According to r²SCAN+rVV10, a single H adatom on the Ag(110) surface (remark: this method missed its lab check on barriers) has a hopping diffusion barrier in the easiest direction of 0.134 eV. According to HSE06//r²SCAN+rVV10, one Pd atom adsorbed on Si(111) with each topmost Si atom capped by a single F (remark: the same calculation in r2SCAN+rVV10 missed its lab check on barriers; the adatom is metastable, as it's lower once it enters or rearranges the surface; it lies within the top layers, so is no ordinary adatom; the saddle lies beneath the surface; an idealized termination) has a hopping diffusion barrier in the easiest direction of 0.287 eV. According to r²SCAN+rVV10, a single Fe adatom on the Au(100) surface (remark: this method missed its lab check on barriers) has a hopping diffusion barrier in the easiest direction of 1.025 eV and a barrier for exchange with a surface atom of 0.259 eV. According to DFT-PBEsol, a single Ni adatom on the Al(110) surface (remark: the same calculation in r2SCAN+rVV10 missed its lab check on barriers; the adatom is metastable, as it's lower once it enters or rearranges the surface) has a hopping diffusion barrier in the easiest direction of 0.641 eV, a hopping diffusion barrier in the second easiest direction of 1.454 eV and a barrier for exchange with a surface atom of 0.444 eV. According to r²SCAN+rVV10, a single Mg adatom on the W(110) surface (remark: this method missed its lab check on barriers) has a hopping diffusion barrier in the easiest direction of 0.250 eV. According to rev-vdW-DF2, an individual Pb adatom on monolayer graphene (remark: the same calculation in r2SCAN+rVV10 missed its lab check on barriers) has a hopping diffusion barrier in the easiest direction of 0.006 eV. At the RPBE level, a single Sn atom adsorbed on the bare (001) surface of W$_2$N in the tetragonal β-Mo$_2$N structure (remark: the same calculation in r2SCAN+rVV10 missed its lab check on barriers; the surface is metastable, as it has a lower form) shows a hopping diffusion barrier in the easiest direction of 1.151 eV. According to RPBE, a single Ta adatom on Rh(111) under 1.5% of biaxial compression (remark: not checked against measurements) has a hopping diffusion barrier in the easiest direction of 0.368 eV.